At the PET-OMat-S (machine-learned potential) level, LaPdSi₂ in Cmcm, orthorhombic shows a K0 of 100 GPa. According to PBEsol, W₅Mo₃ (101̄0) in R32, rhombohedral (d_slab = 6.1 Å) has a surface energy per unit area of 3.64 J/m^2. According to PET-OMat-S (machine-learned potential), Si substituting for Ga (site 3 of 4) in Ga4AlN2P3 in R3m (1 in 12) has a substitution energy of 0.20 eV. According to HSE06, a neutral Be vacancy in KBe4As3 in P4/mmm (32-atom cell) (remark: doubtful) has a calculated max. energy gap near EF of 0.582 eV. According to PET-MAD-S 1.6 (machine-learned potential), V₇Ru₅ (010) in Cmmm, orthorhombic (d_slab = 6.3 Å) has a surface energy per unit area of 2.57 J/m^2. According to PBEsol, Sc₂GaAlO₆ in R3̄, rhombohedral has a hole effective mass mh* harmonically averaged over directions of 1.175 m0, a VRH shear modulus G of 86.23 GPa, a VRH-averaged elastic modulus E of 219.8 GPa, an elastic stiffness constant C11 of 357.2 GPa, an elastic stiffness constant C12 of 167.3 GPa and an elastic stiffness constant C13 of 72.52 GPa. At the PBEsol level, VMnFeCo in F4̄3m, cubic (remark: doubtful) shows an electronic density of states near the Fermi level (within about 0.4 eV) of 0.745 states/eV per atom, an electron spin polarization in an energy window around EF of -23.69 % and a largest local magnetic moment (spin contribution) of 2.163 Bohr magnetons. At the HSE06+D3(BJ) level, a Ge_In center (site 4 of 8) in In₄TeSe₂S in Pm, monoclinic (1 out of 16) (remark: doubtful) shows a net μ_spin per cell of 0.500 Bohr magnetons and a largest local magnetic moment (spin contribution) of 0.081 Bohr magnetons. At the r²SCAN level, wolframite-type gallium tantalate (001) (d_slab = 9.9 Å) shows an ionization potential (IP) of 7.24 eV. At the HLE17 level, Sb substituting for S (5-fold site) in CsPS3 in Immm (1 in 18) shows a net μ_spin per cell of 1.002 Bohr magnetons and a largest local magnetic moment (spin contribution) of 0.388 Bohr magnetons. At the r²SCAN level, Co11PbSi4 in Pm-3m shows a calculated bandgap energy of 0.00 eV. According to r²SCAN, ScHfIrPd in F4̄3m, cubic has a cell volume per atom of 17.5 Å3/atom. At the PBEsol level, the (101) surface of Ti4GeSi in P4/mcc (7.7 Å film) shows a surface energy per unit area of 2.21 J/m^2. At the HSE06 level, a neutral O vacancy (site 4 of 6) in Bi4V2O11 in P-1 (34-atom cell) shows an avg. 1NN radial relaxation around the defect (+ outward, − inward) of -0.306 angstrom and a maximum atomic displacement in the host lattice of 0.480 angstrom. According to PBEsol, an In_Sn center in PtNi₅Sn₂ in I4/mmm, tetragonal (1 out of 8) has an electronic density of states near the Fermi level (within about 0.4 eV) of 0.847 states/eV per atom. According to r²SCAN, an Al_Ga center in Ti₂GaC in R3m, rhombohedral (25% Al-doped) has an electronic density of states near the Fermi level (within about 0.4 eV) of 0.376 states/eV per atom. According to optB88-vdW, Bi substituting for Se (site 3 of 4) in Hf3TiSe4Te4 in P3m1 (1 in 12) (remark: doubtful: it includes the strain energy of another functional's geometry) has a substitution energy of 2.85 eV. At the PBEsol+D3(BJ) level, a Hg_Na center (site 2 of 2) in Na₂CaSnBr₆ in R3, rhombohedral (1 out of 6) shows a substitution energy of 3.61 eV. According to r²SCAN, a neutral Cl interstitial in Rb2NaIrCl6 in I4/m (30-atom cell) has a net μ_spin per cell of 1 Bohr magnetons and a largest local magnetic moment (spin contribution) of 0.203 Bohr magnetons. According to HSE06, Mg₂Zn₃SSe₄ (112̄0) in R3m, rhombohedral (d_slab = 6.0 Å) has a calculated direct band gap of 3.270 eV. According to HSE06, a neutral Al vacancy (next to 9 Al, 2 La and 1 Pd) in LaPdAl11 in P-1 (26-atom cell) has an electronic density of states near the Fermi level (within about 0.4 eV) of 0.367 states/eV per atom. At the HSE06 level, a nanosheet of Y₂CI₂ shows a calculated max. energy gap near EF of 1.224 eV and a calculated HOMO-LUMO energy gap ΔEHL of 1.224 eV. At the HSE03 level, Ru₃RhPt₂ in P3m1, trigonal shows a calculated bandgap energy of 0.00 eV. At the LDA level, InGaSSe₂ in R3m, rhombohedral shows a conduction-band effective mass of 0.10 m0.